Calculated properties

Ta2BaO6 (space group Pbam, orthorhombic); HSE06 hybrid DFT; static relative permittivity 45.6; vs observed: Ta2BaO6 (phase not stated): static permittivity = 22 (film, sputtered)
CaHfN2 (space group R-3m); r2SCAN meta-GGA; static relative permittivity 62.9
Cs2Te4O9 (space group I-42d, tetragonal); r2SCAN meta-GGA; static relative permittivity 31.1
Ca2GeO4 (space group Pnma, orthorhombic); r2SCAN meta-GGA; static relative permittivity 7.8
rock-salt ZnO (space group Fm-3m); r2SCAN meta-GGA; static relative permittivity 24.4; vs observed: ZnO (P63mc): static permittivity = 8.8 (298 K)
Zr7ZnSrO16 (space group P1, triclinic); r2SCAN0; static relative permittivity 18.4
B-Nb2O5; HSE06 hybrid DFT; static relative permittivity 34.4; vs observed: Nb2O5 (amorphous): static permittivity = 40
ZnMg2O3 (space group P-3m1, trigonal); r2SCAN meta-GGA; static relative permittivity 13.5
Sm3SbO7 (space group Cmcm, orthorhombic); r2SCAN meta-GGA; static relative permittivity 34.2
LaB3O6 (space group C2/c); HSE06 hybrid DFT; static relative permittivity 8.9
Y2CaO4 (space group Pnma, orthorhombic); r2SCAN meta-GGA; static relative permittivity 23.0
pyrite-type MgO2; r2SCAN meta-GGA; static relative permittivity 6.3
HfGeO4 (space group I41/a); HSE06 hybrid DFT; static relative permittivity 15.6
Zr3SiO8 (space group I-42m, tetragonal); r2SCAN meta-GGA; static relative permittivity 21.1
Fe7Ca2O11 (space group C2/m, monoclinic); r2SCAN, with HSE06's ε∞; static relative permittivity 35.8
Al2CaO4 (space group P21, monoclinic); r2SCAN meta-GGA; static relative permittivity 8.7
ZnLa2O4 (space group Pnma, orthorhombic); r2SCAN meta-GGA; static relative permittivity 14.7